Simulation summary

Crystal & Symmetry & Case & Method & Remark & ⟨v$_F$⟩ [×10⁵ m/s] \\
\hline
LaPdP & P6$_3$/mmc & cell and coordinates from the r²SCAN meta-GGA & r²SCAN & - & 4.47 \\
CaNiGe$_2$ & Cmcm & structure optimized with r2SCAN, axes chosen so that b > a > c & r²SCAN & - & 6.60 \\
Zr$_5$RuSb$_3$ & P6$_3$/mcm & cell and coordinates from the r²SCAN meta-GGA & r²SCAN + SOC & - & 2.53 \\
Li$_3$Pd & Fm$\bar{3}$m & cell and coordinates from the r²SCAN meta-GGA & r²SCAN & - & 9.00 \\
MgIn$_3$ & Pm$\bar{3}$m & cell and coordinates from the r²SCAN meta-GGA & HSE & - & 16.2 \\
h-ZrRuP & - & cell and coordinates from the r²SCAN meta-GGA & r²SCAN & - & 2.74 \\
PbPt$_2$O$_4$ & P$\bar{1}$ & r²SCAN geometry, a < b < c setting & r²SCAN & - & 4.25 \\
211 MAX phase V$_2$AlC & - & cell and coordinates from the r²SCAN meta-GGA & r²SCAN & - & 3.95 \\
LaOs$_2$B$_2$ & Fddd & r²SCAN geometry, a < b < c setting & GGA-PBEsol & - & 3.99 \\
CaF2-type PtGa$_2$ & - & cell and coordinates from the r²SCAN meta-GGA & r²SCAN + SOC & - & 11.3 \\
RbTe$_6$ & C2/c & r2SCAN cell and atomic positions, with c > a > b & r²SCAN + SOC & without dispersion, so weakly bound layers or chains may lie too far apart & 12.6 \\
orthorhombic PdSn & - & r2SCAN cell and atomic positions, with c > a > b & r²SCAN & - & 9.55 \\
CaAuBi & F$\bar{4}$3m & cell and coordinates from the r²SCAN meta-GGA & LAK & without dispersion, so weakly bound layers or chains may lie too far apart & 4.86 \\
CrB-type CaSi & - & structure optimized with r2SCAN, axes chosen so that b > a > c & LAK & - & 4.61 \\
beta-MgPd$_3$ & Pm$\bar{3}$m & cell and coordinates from the r²SCAN meta-GGA & r²SCAN & - & 6.18 \\
NbIr & Pmma & r2SCAN structure, axes b < c < a & HSE & - & 6.09 \\
Pd5AlI2 & I4/mmm & r2SCAN structure & HSE & without dispersion, so weakly bound layers or chains may lie too far apart & 5.42 \\
ScPtSi & Pnma & r2SCAN cell and atomic positions, with c > a > b & r²SCAN + SOC & - & 4.96 \\
YPtSn & Pnma & r2SCAN cell and atomic positions, with c > a > b & r²SCAN & - & 5.81 \\
C15 YNi$_2$ & - & cell and coordinates from the r²SCAN meta-GGA & HSE & - & 5.21 \\
L12 LaSn3 & Pm-3m & r2SCAN structure & GGA-PBEsol & - & 9.25 \\
rock-salt YP & - & cell and coordinates from the r²SCAN meta-GGA & HSE & its Fermi surface is small, so slight doping could change this greatly & 5.66 \\
Li$_2$ZnGe & P6$_3$/mmc & cell and coordinates from the r²SCAN meta-GGA & LAK & - & 7.37 \\
LuAu3 & Pmmn & r2SCAN structure, axes a < c < b & LAK & - & 8.68 \\
6R-CaGe$_2$ & - & cell and coordinates from the r²SCAN meta-GGA & r²SCAN & - & 4.62 \\
Y$_2$AlGe$_3$ & Pnma & r2SCAN cell and atomic positions, with c > a > b & LAK & - & 4.78 \\
Zr$_3$Al$_4$C$_6$ & R$\bar{3}$m & cell and coordinates from the r²SCAN meta-GGA & r²SCAN + SOC & - & 5.13 \\
half-Heusler MgNiSb & - & cell and coordinates from the r²SCAN meta-GGA & r²SCAN + SOC & - & 7.25 \\
Lu5In3 & P63/mcm & r2SCAN structure & LAK & a lower, magnetic state may exist & 2.31 \\
RbAg$_5$Se$_3$ & P4/nbm & cell and coordinates from the r²SCAN meta-GGA & GGA-PBEsol & its Fermi surface is small, so slight doping could change this greatly & 2.80 \\
TaReSi & Ima2 & structure optimized with r2SCAN, axes chosen so that b > a > c & GGA-PBEsol & - & 2.60 \\
ScOs$_2$ & P6$_3$/mmc & cell and coordinates from the r²SCAN meta-GGA & HSE & - & 4.02 \\